- amorphous Ca16.6Al15.3Si9.5O58.6: r²SCAN+rVV10 (remark: a learned potential made the glass) specific heat capacity in the harmonic approximation at 500 K 0.926 J/g·K, specific heat capacity in the harmonic approximation at 600 K 0.969 J/g·K
- amorphous In32.1Sn6.6O61.3: r²SCAN+rVV10 (remark: a learned potential made the glass) specific heat capacity in the harmonic approximation at 100 K 0.163 J/g·K, specific heat capacity in the harmonic approximation at 150 K 0.236 J/g·K, specific heat capacity in the harmonic approximation at 200 K 0.292 J/g·K, specific heat capacity in the harmonic approximation at 250 K 0.333 J/g·K, specific heat capacity in the harmonic approximation at 300 K 0.361 J/g·K, specific heat capacity in the harmonic approximation at 400 K 0.397 J/g·K
- amorphous Ti88Bi12 oxide: r²SCAN+rVV10 (remark: a learned potential made the glass) specific heat capacity in the harmonic approximation at 500 K 0.662 J/g·K, specific heat capacity in the harmonic approximation at 600 K 0.686 J/g·K
- amorphous Al55Si45 oxide: r²SCAN+rVV10 (remark: a learned potential made the glass) specific heat capacity in the harmonic approximation at 500 K 0.993 J/g·K, specific heat capacity in the harmonic approximation at 600 K 1.05 J/g·K
- amorphous Zn65In25Ga10 oxide: r²SCAN+rVV10 (remark: a learned potential made the glass) specific heat capacity in the harmonic approximation at 500 K 0.511 J/g·K, specific heat capacity in the harmonic approximation at 600 K 0.525 J/g·K
- amorphous Si–B–Al–O–N (26 at.% Si, 13 at.% B, 2.9 at.% Al, 22 at.% O and 36 at.% N): r²SCAN+rVV10 (remark: a learned potential made the glass) specific heat capacity in the harmonic approximation at 100 K 0.204 J/g·K, specific heat capacity in the harmonic approximation at 150 K 0.361 J/g·K, specific heat capacity in the harmonic approximation at 200 K 0.505 J/g·K, specific heat capacity in the harmonic approximation at 250 K 0.632 J/g·K, specific heat capacity in the harmonic approximation at 300 K 0.743 J/g·K, specific heat capacity in the harmonic approximation at 400 K 0.914 J/g·K
- amorphous Sn24.5Si3.3Al3W2.3O66.9: r²SCAN+rVV10 (remark: a learned potential made the glass) specific heat capacity in the harmonic approximation at 100 K 0.162 J/g·K, specific heat capacity in the harmonic approximation at 150 K 0.243 J/g·K, specific heat capacity in the harmonic approximation at 200 K 0.307 J/g·K, specific heat capacity in the harmonic approximation at 250 K 0.357 J/g·K, specific heat capacity in the harmonic approximation at 300 K 0.395 J/g·K, specific heat capacity in the harmonic approximation at 400 K 0.445 J/g·K
- amorphous GeSbTe (atomic ratio Ge:Sb:Te = 16:48:36): r²SCAN+rVV10 (remark: a learned potential made the glass) specific heat capacity in the harmonic approximation at 100 K 0.174 J/g·K, specific heat capacity in the harmonic approximation at 150 K 0.194 J/g·K, specific heat capacity in the harmonic approximation at 200 K 0.203 J/g·K, specific heat capacity in the harmonic approximation at 250 K 0.207 J/g·K, specific heat capacity in the harmonic approximation at 300 K 0.209 J/g·K, specific heat capacity in the harmonic approximation at 400 K 0.212 J/g·K
- amorphous Al60Ta40 oxide: r²SCAN+rVV10 (remark: a learned potential made the glass) specific heat capacity in the harmonic approximation at 500 K 0.516 J/g·K, specific heat capacity in the harmonic approximation at 600 K 0.540 J/g·K
- amorphous Co3P: r²SCAN (remark: a learned potential made the glass) specific heat capacity in the harmonic approximation at 500 K 0.460 J/g·K, specific heat capacity in the harmonic approximation at 600 K 0.466 J/g·K
- amorphous In37.4Mg3.3O59.3: r²SCAN+rVV10 (remark: a learned potential made the glass) specific heat capacity in the harmonic approximation at 100 K 0.167 J/g·K, specific heat capacity in the harmonic approximation at 150 K 0.244 J/g·K, specific heat capacity in the harmonic approximation at 200 K 0.302 J/g·K, specific heat capacity in the harmonic approximation at 250 K 0.344 J/g·K, specific heat capacity in the harmonic approximation at 300 K 0.373 J/g·K, specific heat capacity in the harmonic approximation at 400 K 0.409 J/g·K
- amorphous SiO (atomic ratio Si:O = 93:7, 2.376 g/cc): r²SCAN+rVV10 (remark: a learned potential made the glass) specific heat capacity in the harmonic approximation at 500 K 0.834 J/g·K, specific heat capacity in the harmonic approximation at 600 K 0.857 J/g·K
- amorphous Si20.3K11.8B8.5O59.3: r²SCAN+rVV10 (remark: a learned potential made the glass) specific heat capacity in the harmonic approximation at 100 K 0.349 J/g·K, specific heat capacity in the harmonic approximation at 150 K 0.485 J/g·K, specific heat capacity in the harmonic approximation at 200 K 0.594 J/g·K, specific heat capacity in the harmonic approximation at 250 K 0.684 J/g·K, specific heat capacity in the harmonic approximation at 300 K 0.760 J/g·K, specific heat capacity in the harmonic approximation at 400 K 0.878 J/g·K
- amorphous Ni63Al29Ta8: r²SCAN (remark: a learned potential made the glass; some cells are partly ordered) specific heat capacity in the harmonic approximation at 500 K 0.405 J/g·K, specific heat capacity in the harmonic approximation at 600 K 0.410 J/g·K
- amorphous Hf20.8Sc8.2Al6.8O64.2: r²SCAN+rVV10 (remark: a learned potential made the glass) specific heat capacity in the harmonic approximation at 500 K 0.417 J/g·K, specific heat capacity in the harmonic approximation at 600 K 0.432 J/g·K
- amorphous Hf54Zr46 oxynitride with 33% N: r²SCAN+rVV10 (remark: a learned potential made the glass) specific heat capacity in the harmonic approximation at 100 K 0.130 J/g·K, specific heat capacity in the harmonic approximation at 150 K 0.195 J/g·K, specific heat capacity in the harmonic approximation at 200 K 0.246 J/g·K, specific heat capacity in the harmonic approximation at 250 K 0.284 J/g·K, specific heat capacity in the harmonic approximation at 300 K 0.312 J/g·K, specific heat capacity in the harmonic approximation at 400 K 0.347 J/g·K
- amorphous Si23.7B7.9K6O62.3: r²SCAN+rVV10 (remark: a learned potential made the glass) specific heat capacity in the harmonic approximation at 100 K 0.306 J/g·K, specific heat capacity in the harmonic approximation at 150 K 0.447 J/g·K, specific heat capacity in the harmonic approximation at 200 K 0.566 J/g·K, specific heat capacity in the harmonic approximation at 250 K 0.667 J/g·K, specific heat capacity in the harmonic approximation at 300 K 0.753 J/g·K, specific heat capacity in the harmonic approximation at 400 K 0.887 J/g·K
- amorphous As26Te50Se24: r²SCAN+rVV10 (remark: a learned potential made the glass) specific heat capacity in the harmonic approximation at 100 K 0.191 J/g·K, specific heat capacity in the harmonic approximation at 150 K 0.216 J/g·K, specific heat capacity in the harmonic approximation at 200 K 0.227 J/g·K, specific heat capacity in the harmonic approximation at 250 K 0.233 J/g·K, specific heat capacity in the harmonic approximation at 300 K 0.236 J/g·K, specific heat capacity in the harmonic approximation at 400 K 0.239 J/g·K
- an amorphous solid of 20.3% PbO, 5.2% Bi2O3, 4.9% Al2O3, 69.6% SiO2 by moles: r²SCAN+rVV10 (remark: a learned potential made the glass) specific heat capacity in the harmonic approximation at 100 K 0.184 J/g·K, specific heat capacity in the harmonic approximation at 150 K 0.263 J/g·K, specific heat capacity in the harmonic approximation at 200 K 0.327 J/g·K, specific heat capacity in the harmonic approximation at 250 K 0.380 J/g·K, specific heat capacity in the harmonic approximation at 300 K 0.423 J/g·K, specific heat capacity in the harmonic approximation at 400 K 0.488 J/g·K
- amorphous GeSbSe (atomic ratio Ge:Sb:Se = 44:17:39): r²SCAN+rVV10 (remark: a learned potential made the glass) specific heat capacity in the harmonic approximation at 100 K 0.210 J/g·K, specific heat capacity in the harmonic approximation at 150 K 0.250 J/g·K, specific heat capacity in the harmonic approximation at 200 K 0.269 J/g·K, specific heat capacity in the harmonic approximation at 250 K 0.279 J/g·K, specific heat capacity in the harmonic approximation at 300 K 0.285 J/g·K, specific heat capacity in the harmonic approximation at 400 K 0.291 J/g·K
- amorphous Ta26.3Ti2.6O71.1: r²SCAN+rVV10 (remark: a learned potential made the glass) specific heat capacity in the harmonic approximation at 500 K 0.364 J/g·K, specific heat capacity in the harmonic approximation at 600 K 0.377 J/g·K
- amorphous BCN (atomic ratio B:C:N = 55:28:17, 2.530 g/cc): r²SCAN+rVV10 (remark: a learned potential made the glass) specific heat capacity in the harmonic approximation at 500 K 1.45 J/g·K, specific heat capacity in the harmonic approximation at 600 K 1.61 J/g·K
- amorphous Hf82Mg10La8 oxide: r²SCAN+rVV10 (remark: a learned potential made the glass) specific heat capacity in the harmonic approximation at 500 K 0.337 J/g·K, specific heat capacity in the harmonic approximation at 600 K 0.348 J/g·K
- amorphous FeNiB (atomic ratio Fe:Ni:B = 51:34:15): r²SCAN (remark: a learned potential made the glass) specific heat capacity in the harmonic approximation at 100 K 0.238 J/g·K, specific heat capacity in the harmonic approximation at 150 K 0.332 J/g·K, specific heat capacity in the harmonic approximation at 200 K 0.385 J/g·K, specific heat capacity in the harmonic approximation at 250 K 0.417 J/g·K, specific heat capacity in the harmonic approximation at 300 K 0.438 J/g·K, specific heat capacity in the harmonic approximation at 400 K 0.461 J/g·K
- amorphous Nb10.5Ti10.5Ta9O69.9: r²SCAN+rVV10 (remark: a learned potential made the glass) specific heat capacity in the harmonic approximation at 500 K 0.517 J/g·K, specific heat capacity in the harmonic approximation at 600 K 0.537 J/g·K
- amorphous Hf19.3Si9.7Ti4.3O66.7: r²SCAN+rVV10 (remark: a learned potential made the glass) specific heat capacity in the harmonic approximation at 100 K 0.141 J/g·K, specific heat capacity in the harmonic approximation at 150 K 0.213 J/g·K, specific heat capacity in the harmonic approximation at 200 K 0.271 J/g·K, specific heat capacity in the harmonic approximation at 250 K 0.316 J/g·K, specific heat capacity in the harmonic approximation at 300 K 0.351 J/g·K, specific heat capacity in the harmonic approximation at 400 K 0.399 J/g·K
- amorphous Si65N18C17 at 2.502 g/cm³: r²SCAN+rVV10 (remark: a learned potential made the glass) specific heat capacity in the harmonic approximation at 100 K 0.225 J/g·K, specific heat capacity in the harmonic approximation at 150 K 0.397 J/g·K, specific heat capacity in the harmonic approximation at 200 K 0.539 J/g·K, specific heat capacity in the harmonic approximation at 250 K 0.651 J/g·K, specific heat capacity in the harmonic approximation at 300 K 0.738 J/g·K, specific heat capacity in the harmonic approximation at 400 K 0.855 J/g·K
- amorphous SiAsTeSe (atomic ratio Si:As:Te:Se = 23:18:18:41): r²SCAN+rVV10 (remark: a learned potential made the glass) specific heat capacity in the harmonic approximation at 500 K 0.320 J/g·K, specific heat capacity in the harmonic approximation at 600 K 0.323 J/g·K
- amorphous Nb53Ti47 oxide: r²SCAN+rVV10 (remark: a learned potential made the glass) specific heat capacity in the harmonic approximation at 500 K 0.662 J/g·K, specific heat capacity in the harmonic approximation at 600 K 0.687 J/g·K
- amorphous Hf20.7Ti8.9Ta3.3O67.2: r²SCAN+rVV10 (remark: a learned potential made the glass) specific heat capacity in the harmonic approximation at 100 K 0.130 J/g·K, specific heat capacity in the harmonic approximation at 150 K 0.197 J/g·K, specific heat capacity in the harmonic approximation at 200 K 0.251 J/g·K, specific heat capacity in the harmonic approximation at 250 K 0.291 J/g·K, specific heat capacity in the harmonic approximation at 300 K 0.321 J/g·K, specific heat capacity in the harmonic approximation at 400 K 0.360 J/g·K
- amorphous FeNiB (atomic ratio Fe:Ni:B = 59:17:24): r²SCAN (remark: a learned potential made the glass) specific heat capacity in the harmonic approximation at 100 K 0.230 J/g·K, specific heat capacity in the harmonic approximation at 150 K 0.333 J/g·K, specific heat capacity in the harmonic approximation at 200 K 0.396 J/g·K, specific heat capacity in the harmonic approximation at 250 K 0.437 J/g·K, specific heat capacity in the harmonic approximation at 300 K 0.464 J/g·K, specific heat capacity in the harmonic approximation at 400 K 0.496 J/g·K
- amorphous Zr60B26Ta14: r²SCAN (remark: a learned potential made the glass) specific heat capacity in the harmonic approximation at 500 K 0.285 J/g·K, specific heat capacity in the harmonic approximation at 600 K 0.289 J/g·K